First-principles data

We ran DFT (r2SCAN) on ZrRhAu2 (space group P4/nmm, No. 129) and found that its calculated VBM–CBM gap is 0.00 eV.
When RbTlGeO3 (space group P-1) is calculated with hybrid DFT (HSE06), the calculated VBM–CBM gap is 3.81 eV.